First-principles data

crystal, symmetry, theory, result
La3NiPt3 intermetallic, Imm2, r²SCAN, density of states at the Fermi energy including spin-orbit interaction 0.73 per eV per atom; cohesive energy per atom with spin-orbit coupling (SOC) 5.51 eV atom⁻¹
Ti4IrPd3 intermetallic, P4/mmm, r²SCAN, density of states at the Fermi energy including spin-orbit interaction 0.80 per eV per atom
Hf4Pd15In, P4/mmm, r²SCAN, density of states at the Fermi energy including spin-orbit interaction 0.09 per eV per atom
Ca2Ag2Sn intermetallic, P4/mbm, r²SCAN, density of states at the Fermi energy including spin-orbit interaction 0.38 per eV per atom